| compound | symmetry | case | method | remark | result |
|---|---|---|---|---|---|
| reaction Ta(CH3O)5(g) + 4 [Al(N(CH3)2)3]2(g) → Al3Ta(s) + 5 Al(N(CH3)2)2(CH3O)(g) + 14 CH3NCH2(g) + 7 H2(g) | - | - | optB88-vdW//rev-vdW-DF2 | this method missed its lab check, putting depositions too far uphill | electronic contribution to the reaction energy 27.97 eV; free energy change of the reaction at 200 °C, 1 bar of each gas 8.74 eV; free energy change of the reaction at 300 °C, 1 bar of each gas 5.31 eV; free energy change of the reaction at 400 °C, 1 bar of each gas 1.87 eV |
| surface reaction CNH2_ads → CNH_ads + H_ads on single-crystal Ru(10-11) | - | - | harmonic transition-state theory on RPBE//rev-vdW-DF2 | - | log10 of the forward rate coefficient in s⁻¹ at 200 °C 2.4; log10 of the forward rate coefficient in s⁻¹ at 300 °C 4.3; log10 of the forward rate coefficient in s⁻¹ at 400 °C 5.7; log10 of the backward rate constant in site⁻¹ s⁻¹ at 300 °C and unit coverages 2.5 |
| HF2⁻-induced splitting of GeH(SiH3)(OH)-SiH3 (SiGe model cluster) at its Ge–Si bond under aqueous conditions | - | 3 additional explicit water molecules, 1 M etchant, direct pathway without adduct formation | ωB97M-V/SMD//B3LYP-D4 | this method missed its lab check; the change with temperature is unreliable; ωB97M-V's barriers for Ge and SiGe are far above those from measured etch rates | overall free-energy barrier ΔG‡ (80 °C, largest climb from the reactants or any earlier minimum) 148.2 kJ mol⁻¹; lg(k/s⁻¹) per bond from Eyring theory at 80 °C and c(etchant) = 1 mol/L -9.1 |
| gas-phase dissociative ionization e⁻ + TaF5(NCMe) → TaF4(NCMe) + F⁺ + 2 e⁻ | - | NCMe: acetonitrile | B2GP-PLYP-D3(BJ)//ωB97X-D3(BJ) | not checked against measurements | thermodynamic energy threshold E_thr at 0 K 23.65 eV |
| amorphous SiO2 with 4.1 OH per nm² | - | HfI4 adsorbed on a full inhibitor layer of butylphosphonic acid (bound by BuPO3H2 + OH* → PC4H10O3* + H2O; 3.4 per nm²), 1.45 nm² cell, gas at 10 Pa | transition-state theory on r2SCAN+rVV10 | not checked against measurements; one patch of a glass that a learned potential made; the slab has a lower form; with estimated vibrations | log10 of the equilibrium site occupancy (fraction of sites) by the intact molecule at 250 °C, neglecting reactions 0.0 |
| monoclinic hafnium oxide | P21/c, monoclinic | vanadium substitutional on hafnium, q = +1 | r²SCAN | such values missed their lab check | initial-state O 1s core-level binding energy shift relative to the pristine crystal for an atom 2.4 Å from the defect center (higher value of 2 inequivalent site types at that distance) 0.09 eV; initial-state shift in O 1s core-electron binding energy (ΔCEBE) from its perfect-crystal value, for a single atom 3.7 Å from the defect center 0.21 eV; initial-state shift in O 1s core-electron binding energy (ΔCEBE) from its perfect-crystal value, for a single atom 4.3 Å from the defect center 0.40 eV |
| GaP (gallium phosphide) | - | oxygen substitutional on phosphorus, charge 0, spin 1/2, about C3v symmetry, nucleus: Ga with 1 O at 2.00 Å and 3 P at 2.36 to 2.40 Å, 3.74 Å from the atom with the most spin, mean of 3 alike | PBEsol on HSE06 geometries | the isotropic part lacks core polarization | isotropic hf interaction constant a of ⁶⁹Ga 89.6 MHz; ⁶⁹Ga anisotropic hyperfine parameter b (A∥ = a + 2b) 6.99 MHz |
| clean (110) surface of molybdenum in comparison with amorphous SiO2 bearing 4.1 OH per square nanometer | - | initial uptake of tricarbonyl(cycloheptatriene)molybdenum after the inhibitor aniline (100 Pa; a full layer wherever it stays), p_precursor = 10 Pa | transition-state theory on r2SCAN+rVV10 (no better than guessing on published processes) | this method missed its lab check on sticking probabilities; first steps on ideal surfaces, not a film's selectivity; one patch of a glass that a learned potential made; the slab has a lower form; this approach missed its lab check on selectivity; uptake on Mo(110) is rough; uptake on SiO2 may be too low | decadic logarithm of the uptake rate ratio r(Mo(110))/r(SiO2) at 150 °C -15.1 |
| O vacancy near the amorphous Al2O3/amorphous InGaZnO4 interface | - | a-Al2O3 side, 4.2 Å from interface 2, site with 3 Al nearest neighbors | HSE | one site in one model; one charge is only metastable; not converged with the cell's size; this method missed its lab check | defect level (+1/0) above E_V of a-InGaZnO4 3.92 eV; E_C − E_t (+1/0, a-InGaZnO4) -1.30 eV; defect level (+1/0) above E_V of a-Al2O3 3.64 eV; E_C − E_t (+1/0, a-Al2O3) 1.79 eV |
| dissociative attachment of a free electron to CrOCl (gas phase, products CrO⁻ and Cl) | - | - | PBE0-D3(BJ)//ωB97X-D3(BJ) | not checked against measurements; a ground state's spin is unsure | thermodynamic energy threshold E_thr at 0 K 3.10 eV |
| hydrogenated amorphous silicon carbide (SiC:H) with 42% H (modelled as Si40C44H60) | - | reaction Si-C + HF → Si-F + H-C of one molecule with one Si-C bond, at one 1.9 Å bond picked for a low transition state, with the attacked Si bonded to 4 C, and the leaving C to 4 Si at angles of 86°, 121° and 122° to the bond | r2SCAN on r2SCAN+rVV10 geometries | the same calculation in r2SCAN+rVV10 missed its lab check on reaction energies; the glass is a bond-switching model | ΔE_r with respect to the isolated gas molecule and the empty glass host (exothermic if < 0) 0.29 eV |
| gas-phase dissociative ionization e⁻ + HtBu-amd → (CH3)2CNHC(CH3)NC(CH3)3 + CH3⁺ + 2 e⁻ | - | parent molecule: N,N'-di-tert-butylacetamidine | ωB97M-V//ωB97X-D3(BJ) | - | thermodynamic energy threshold E_thr at 0 K 13.27 eV |
| Pd single atom on suspended monolayer h-BN containing a four-atom vacancy cluster (N + 3 nearest neighbours) | - | where the atom settles on the sheet | r2SCAN+rVV10 | this method missed its lab check | out-of-plane distance from the centre plane of the sheet 0.02 Å |
| Ti(C6H6)2 adspecies on the Si termination of C54 TiSi2(111) | - | - | rev-vdW-DF2 | this method missed its lab check | ΔE_ads (negative for stable adsorption) -1.06 eV; E_form (ref. Ti(s), CH4(g), H2(g)) 11.55 eV |
| anatase TiO2 with 1 Zr for Ti in 8 formula units | - | (101) film at -2% biaxial strain, space group Cm, the ideal anatase cell's axes | PBEsol on r2SCAN+rVV10 geometries | this method missed its lab check | a-axis high-frequency permittivity ε_∞ 6.30; relative permittivity at optical frequencies for E ∥ b 6.68; clamped-ion dielectric constant in the c direction 5.87 |
| β-Si3N4(0001) surface with 6.0 NH2/nm² and 6.0 NH/nm² | - | reaction N-H* + Si2Cl6 → N-SiCl3* + SiHCl3 (first ligand exchange; SiCl3 = trichlorosilyl), periodic surface cell, 1.50 nm² | RPBE//r2SCAN+rVV10 | not checked against measurements | energy change on going from the separated reactants to the separated products -0.54 eV; pre-desorption reaction energy, from separated reactants to adsorbed products -0.01 eV; energy needed to release the adsorbed product into the gas phase -0.53 eV |